Simulation summary

gaseous SiH(NsBu2), name: (di-sec-butylamido)hydridosilicon / binary-encounter-Bethe (BEB) theory on Hartree-Fock orbitals with an ωB97M-V threshold (remark: not checked against measurements) / total ionization cross section at an incident electron energy of 10 eV 0.639 Å² / total ionization cross section at an incident electron energy of 12 eV 1.50 Å² / total ionization cross section at an incident electron energy of 15 eV 3.71 Å² / total ionization cross section at an incident electron energy of 20 eV 9.47 Å² / total ionization cross section at an incident electron energy of 30 eV 18.1 Å² / total ionization cross section at an incident electron energy of 50 eV 25.1 Å²
gaseous SiCl2(thf), name: dichloro(tetrahydrofuran)silicon / binary-encounter-Bethe (BEB) theory on Hartree-Fock orbitals with an ωB97M-V threshold (remark: not checked against measurements) / total ionization cross section at an incident electron energy of 10 eV 0.453 Å² / total ionization cross section at an incident electron energy of 12 eV 1.06 Å² / total ionization cross section at an incident electron energy of 15 eV 3.07 Å² / total ionization cross section at an incident electron energy of 20 eV 7.40 Å² / total ionization cross section at an incident electron energy of 30 eV 13.8 Å² / total ionization cross section at an incident electron energy of 50 eV 19.2 Å²
gaseous InMe2(iBu), name: isobutyldimethylindium / binary-encounter-Bethe (BEB) theory on Hartree-Fock orbitals with an ωB97M-V threshold (remark: not checked against measurements) / total ionization cross section at an incident electron energy of 10 eV 0.319 Å² / total ionization cross section at an incident electron energy of 12 eV 0.993 Å² / total ionization cross section at an incident electron energy of 15 eV 2.78 Å² / total ionization cross section at an incident electron energy of 20 eV 7.48 Å² / total ionization cross section at an incident electron energy of 30 eV 14.1 Å² / total ionization cross section at an incident electron energy of 50 eV 19.8 Å²
gaseous Mo(NtBu)F2, name: (tert-butylimido)difluoromolybdenum / binary-encounter-Bethe (BEB) theory on Hartree-Fock orbitals with an ωB97M-V threshold (remark: not checked against measurements; Hartree-Fock's electronic state may differ from DFT's) / total ionization cross section at an incident electron energy of 10 eV 0.127 Å² / total ionization cross section at an incident electron energy of 12 eV 0.353 Å² / total ionization cross section at an incident electron energy of 15 eV 1.22 Å² / total ionization cross section at an incident electron energy of 20 eV 4.43 Å² / total ionization cross section at an incident electron energy of 30 eV 10.1 Å² / total ionization cross section at an incident electron energy of 50 eV 15.3 Å²
gaseous MoOF3, name: trifluorooxomolybdenum / binary-encounter-Bethe (BEB) theory on Hartree-Fock orbitals with an ωB97M-V threshold (remark: not checked against measurements; Hartree-Fock's electronic state may differ from DFT's) / total ionization cross section at an incident electron energy of 10 eV 0.00258 Å² / total ionization cross section at an incident electron energy of 12 eV 0.0761 Å² / total ionization cross section at an incident electron energy of 15 eV 0.183 Å² / total ionization cross section at an incident electron energy of 20 eV 0.813 Å² / total ionization cross section at an incident electron energy of 30 eV 3.09 Å² / total ionization cross section at an incident electron energy of 50 eV 5.60 Å²
gaseous GaMe3(OH2), name: aquatrimethylgallium / binary-encounter-Bethe (BEB) theory on Hartree-Fock orbitals with an ωB97M-V threshold (remark: not checked against measurements) / total ionization cross section at an incident electron energy of 10 eV 0.146 Å² / total ionization cross section at an incident electron energy of 12 eV 0.725 Å² / total ionization cross section at an incident electron energy of 15 eV 1.94 Å² / total ionization cross section at an incident electron energy of 20 eV 5.19 Å² / total ionization cross section at an incident electron energy of 30 eV 9.79 Å² / total ionization cross section at an incident electron energy of 50 eV 13.7 Å²
gaseous ReO2Me, name: methyldioxorhenium / binary-encounter-Bethe (BEB) theory on Hartree-Fock orbitals with an ωB97M-V threshold (remark: not checked against measurements; Hartree-Fock's electronic state may differ from DFT's) / total ionization cross section at an incident electron energy of 10 eV 0.0817 Å² / total ionization cross section at an incident electron energy of 12 eV 0.345 Å² / total ionization cross section at an incident electron energy of 15 eV 0.944 Å² / total ionization cross section at an incident electron energy of 20 eV 2.82 Å² / total ionization cross section at an incident electron energy of 30 eV 5.87 Å² / total ionization cross section at an incident electron energy of 50 eV 8.65 Å²
gaseous Ru(allyl)Br(CO)3, name: (allyl)bromotricarbonylruthenium / binary-encounter-Bethe (BEB) theory on Hartree-Fock orbitals with an ωB97M-V threshold (remark: not checked against measurements; Hartree-Fock's electronic state may differ from DFT's) / total ionization cross section at an incident electron energy of 10 eV 0.303 Å² / total ionization cross section at an incident electron energy of 12 eV 1.45 Å² / total ionization cross section at an incident electron energy of 15 eV 3.74 Å² / total ionization cross section at an incident electron energy of 20 eV 7.79 Å² / total ionization cross section at an incident electron energy of 30 eV 14.9 Å² / total ionization cross section at an incident electron energy of 50 eV 21.2 Å²
gaseous chd, name: 1,3-cyclohexadiene / binary-encounter-Bethe (BEB) theory on Hartree-Fock orbitals with an ωB97M-V threshold (remark: not checked against measurements) / total ionization cross section at an incident electron energy of 10 eV 0.408 Å² / total ionization cross section at an incident electron energy of 12 eV 0.899 Å² / total ionization cross section at an incident electron energy of 15 eV 2.16 Å² / total ionization cross section at an incident electron energy of 20 eV 4.98 Å² / total ionization cross section at an incident electron energy of 30 eV 9.36 Å² / total ionization cross section at an incident electron energy of 50 eV 13.1 Å²
gaseous P(SiH3), name: (silyl)phosphorus / binary-encounter-Bethe (BEB) theory on Hartree-Fock orbitals with an ωB97M-V threshold (remark: not checked against measurements) / total ionization cross section at an incident electron energy of 10 eV 0.166 Å² / total ionization cross section at an incident electron energy of 12 eV 0.906 Å² / total ionization cross section at an incident electron energy of 15 eV 2.25 Å² / total ionization cross section at an incident electron energy of 20 eV 4.42 Å² / total ionization cross section at an incident electron energy of 30 eV 7.08 Å² / total ionization cross section at an incident electron energy of 50 eV 8.53 Å²
gaseous GaCl(OEt), name: chloro(ethoxo)gallium / binary-encounter-Bethe (BEB) theory on Hartree-Fock orbitals with an ωB97M-V threshold (remark: not checked against measurements) / total ionization cross section at an incident electron energy of 10 eV 0.123 Å² / total ionization cross section at an incident electron energy of 12 eV 0.318 Å² / total ionization cross section at an incident electron energy of 15 eV 1.47 Å² / total ionization cross section at an incident electron energy of 20 eV 4.17 Å² / total ionization cross section at an incident electron energy of 30 eV 8.12 Å² / total ionization cross section at an incident electron energy of 50 eV 11.6 Å²
gaseous Rh(PF3), name: (trifluorophosphine)rhodium / binary-encounter-Bethe (BEB) theory on Hartree-Fock orbitals with an ωB97M-V threshold (remark: not checked against measurements; Hartree-Fock's electronic state may differ from DFT's) / total ionization cross section at an incident electron energy of 10 eV 0.209 Å² / total ionization cross section at an incident electron energy of 12 eV 0.744 Å² / total ionization cross section at an incident electron energy of 15 eV 1.78 Å² / total ionization cross section at an incident electron energy of 20 eV 3.47 Å² / total ionization cross section at an incident electron energy of 30 eV 6.58 Å² / total ionization cross section at an incident electron energy of 50 eV 9.58 Å²
gaseous Pd(O2CH), name: (formato)palladium / binary-encounter-Bethe (BEB) theory on Hartree-Fock orbitals with an ωB97M-V threshold (remark: not checked against measurements; Hartree-Fock's electronic state may differ from DFT's) / total ionization cross section at an incident electron energy of 10 eV 0.0191 Å² / total ionization cross section at an incident electron energy of 12 eV 0.185 Å² / total ionization cross section at an incident electron energy of 15 eV 1.09 Å² / total ionization cross section at an incident electron energy of 20 eV 2.98 Å² / total ionization cross section at an incident electron energy of 30 eV 5.97 Å² / total ionization cross section at an incident electron energy of 50 eV 8.75 Å²
gaseous IrI, name: iridium monoiodide / binary-encounter-Bethe (BEB) theory on Hartree-Fock orbitals with an ωB97M-V threshold (remark: not checked against measurements; Hartree-Fock's electronic state may differ from DFT's) / total ionization cross section at an incident electron energy of 10 eV 0.436 Å² / total ionization cross section at an incident electron energy of 12 eV 1.61 Å² / total ionization cross section at an incident electron energy of 15 eV 3.70 Å² / total ionization cross section at an incident electron energy of 20 eV 6.52 Å² / total ionization cross section at an incident electron energy of 30 eV 9.66 Å² / total ionization cross section at an incident electron energy of 50 eV 11.6 Å²
gaseous In(SH)3, name: tris(sulfanyl)indium / binary-encounter-Bethe (BEB) theory on Hartree-Fock orbitals with an ωB97M-V threshold (remark: not checked against measurements) / total ionization cross section at an incident electron energy of 10 eV 0.0560 Å² / total ionization cross section at an incident electron energy of 12 eV 1.11 Å² / total ionization cross section at an incident electron energy of 15 eV 3.39 Å² / total ionization cross section at an incident electron energy of 20 eV 7.25 Å² / total ionization cross section at an incident electron energy of 30 eV 11.7 Å² / total ionization cross section at an incident electron energy of 50 eV 15.0 Å²
gaseous MoCl3I, name: trichloroiodomolybdenum / binary-encounter-Bethe (BEB) theory on Hartree-Fock orbitals with an ωB97M-V threshold (remark: not checked against measurements; its ionization threshold is unsure; Hartree-Fock's electronic state may differ from DFT's) / total ionization cross section at an incident electron energy of 10 eV 0.268 Å² / total ionization cross section at an incident electron energy of 12 eV 0.884 Å² / total ionization cross section at an incident electron energy of 15 eV 2.83 Å² / total ionization cross section at an incident electron energy of 20 eV 7.33 Å² / total ionization cross section at an incident electron energy of 30 eV 12.9 Å² / total ionization cross section at an incident electron energy of 50 eV 17.1 Å²
gaseous PtI4, name: platinum tetraiodide / binary-encounter-Bethe (BEB) theory on Hartree-Fock orbitals with an ωB97M-V threshold (remark: not checked against measurements; its ionization threshold is unsure; Hartree-Fock's electronic state may differ from DFT's) / total ionization cross section at an incident electron energy of 10 eV 0.458 Å² / total ionization cross section at an incident electron energy of 12 eV 2.64 Å² / total ionization cross section at an incident electron energy of 15 eV 7.10 Å² / total ionization cross section at an incident electron energy of 20 eV 13.3 Å² / total ionization cross section at an incident electron energy of 30 eV 20.4 Å² / total ionization cross section at an incident electron energy of 50 eV 24.7 Å²
gaseous SnEt3Cl, name: chlorotriethyltin / binary-encounter-Bethe (BEB) theory on Hartree-Fock orbitals with an ωB97M-V threshold (remark: not checked against measurements) / total ionization cross section at an incident electron energy of 10 eV 0.236 Å² / total ionization cross section at an incident electron energy of 12 eV 0.950 Å² / total ionization cross section at an incident electron energy of 15 eV 3.27 Å² / total ionization cross section at an incident electron energy of 20 eV 8.74 Å² / total ionization cross section at an incident electron energy of 30 eV 16.5 Å² / total ionization cross section at an incident electron energy of 50 eV 22.7 Å²
gaseous TaO2, name: tantalum dioxide / binary-encounter-Bethe (BEB) theory on Hartree-Fock orbitals with an ωB97M-V threshold (remark: not checked against measurements; Hartree-Fock's electronic state may differ from DFT's) / total ionization cross section at an incident electron energy of 10 eV 0.162 Å² / total ionization cross section at an incident electron energy of 12 eV 0.411 Å² / total ionization cross section at an incident electron energy of 15 eV 1.17 Å² / total ionization cross section at an incident electron energy of 20 eV 2.84 Å² / total ionization cross section at an incident electron energy of 30 eV 4.95 Å² / total ionization cross section at an incident electron energy of 50 eV 6.68 Å²
gaseous GeCl2Br, name: bromodichlorogermyl radical / binary-encounter-Bethe (BEB) theory on Hartree-Fock orbitals with an ωB97M-V threshold (remark: not checked against measurements) / total ionization cross section at an incident electron energy of 10 eV 0.0542 Å² / total ionization cross section at an incident electron energy of 12 eV 0.262 Å² / total ionization cross section at an incident electron energy of 15 eV 1.76 Å² / total ionization cross section at an incident electron energy of 20 eV 5.08 Å² / total ionization cross section at an incident electron energy of 30 eV 9.27 Å² / total ionization cross section at an incident electron energy of 50 eV 12.4 Å²
gaseous MoOCl3, name: trichlorooxomolybdenum / binary-encounter-Bethe (BEB) theory on Hartree-Fock orbitals with an ωB97M-V threshold (remark: not checked against measurements; Hartree-Fock's electronic state may differ from DFT's) / total ionization cross section at an incident electron energy of 10 eV 0.0521 Å² / total ionization cross section at an incident electron energy of 12 eV 0.186 Å² / total ionization cross section at an incident electron energy of 15 eV 1.01 Å² / total ionization cross section at an incident electron energy of 20 eV 4.11 Å² / total ionization cross section at an incident electron energy of 30 eV 8.58 Å² / total ionization cross section at an incident electron energy of 50 eV 12.4 Å²
gaseous Ir(allyl)(CO)3, name: (allyl)tricarbonyliridium / binary-encounter-Bethe (BEB) theory on Hartree-Fock orbitals with an ωB97M-V threshold (remark: not checked against measurements; Hartree-Fock's electronic state may differ from DFT's) / total ionization cross section at an incident electron energy of 10 eV 0.327 Å² / total ionization cross section at an incident electron energy of 12 eV 1.10 Å² / total ionization cross section at an incident electron energy of 15 eV 2.72 Å² / total ionization cross section at an incident electron energy of 20 eV 6.01 Å² / total ionization cross section at an incident electron energy of 30 eV 12.3 Å² / total ionization cross section at an incident electron energy of 50 eV 18.0 Å²
gaseous Ru(O2CH), name: (formato)ruthenium / binary-encounter-Bethe (BEB) theory on Hartree-Fock orbitals with an ωB97M-V threshold (remark: not checked against measurements; Hartree-Fock's electronic state may differ from DFT's) / total ionization cross section at an incident electron energy of 10 eV 0.213 Å² / total ionization cross section at an incident electron energy of 12 eV 0.675 Å² / total ionization cross section at an incident electron energy of 15 eV 1.91 Å² / total ionization cross section at an incident electron energy of 20 eV 4.00 Å² / total ionization cross section at an incident electron energy of 30 eV 7.06 Å² / total ionization cross section at an incident electron energy of 50 eV 9.72 Å²
gaseous BMe, name: methylboron / binary-encounter-Bethe (BEB) theory on Hartree-Fock orbitals with an ωB97M-V threshold (remark: not checked against measurements) / total ionization cross section at an incident electron energy of 10 eV 0.242 Å² / total ionization cross section at an incident electron energy of 12 eV 0.662 Å² / total ionization cross section at an incident electron energy of 15 eV 1.18 Å² / total ionization cross section at an incident electron energy of 20 eV 2.32 Å² / total ionization cross section at an incident electron energy of 30 eV 3.92 Å² / total ionization cross section at an incident electron energy of 50 eV 5.10 Å²